Simulation summary

1. Mn3Se4 (P63/m): r²SCAN electronic DOS in a window of about ±0.4 eV centered on the Fermi energy 0.629 states/eV per atom, degree of spin polarisation around EF -4.50 %, highest spin magnetic moment among all atomic sites 3.548 Bohr magnetons
2. Pb3HgTe4 (P1), P1 order with 46% unlike pairs: HSE06 computed VBM–CBM gap 0.5 eV
3. C30H12S4 (P-1): r2SCAN+D3(BJ) V/N 11 Å³/atom
4. Ti2SSe3 (Cm): TM computed VBM–CBM gap 0.0 eV
5. BaGe2As2 (P42mc), +4.5% shear strain between [001] and [100]: PBEsol E_strained − E_unstrained 5.133 meV per atom, τ_shear 1.384 GPa
6. MgSnAs2 (Cm): r²SCAN V/N 28 Å³/atom
7. Ca3FeRuO8 (R3m): PBEsol electronic DOS in a window of about ±0.4 eV centered on the Fermi energy 0.566 states/eV per atom, degree of spin polarisation around EF 32.95 %, highest spin magnetic moment among all atomic sites 2.613 Bohr magnetons
8. PtAu4Cu3 (Pmmm): PBEsol lowest zone-center optical phonon frequency (negative if imaginary) 61.08 cm^-1
9. Nb8Al (C2/m): TM electronic DOS in a window of about ±0.2 eV centered on the Fermi energy 1.042 states/eV per atom
10. CIN (P4/nmm): r2SCAN+D3(BJ) formation energy per atom 0.4 eV atom⁻¹ [experiment: CIN (R3m): formation enthalpy = 166.2 kJ/mol, or 0.5742 eV/atom (298 K)]
11. Ca3AsBrCl2 (P4/mmm): PBEsol C13 12.89 GPa, C33 99.48 GPa, C44 19.31 GPa, Voigt-Reuss-Hill Poisson ratio ν_VRH 0.233, longitudinal wave velocity of the polycrystalline aggregate 4.982 km/s, transverse acoustic velocity vT in polycrystalline form 2.941 km/s
12. Th2ZrO6 (P-3m1): PBEsol lowest zone-center optical phonon frequency (negative if imaginary) -69.67 cm^-1, mean high-frequency relative permittivity 5.261, polarization-averaged long-wavelength refractive index 2.294, optical birefringence (extraordinary minus ordinary) -0.009